First-principles data

Compound & Symmetry & Case & Theory & N(E) within ~0.2 eV of EF [states/eV per atom] \\
\hline
hafnium molybdenum silicide (HfMoSi4) & P4/mmm, No. 123 & (110) surface, slab thickness = 4.5 Å & PBEsol & 0.653 \\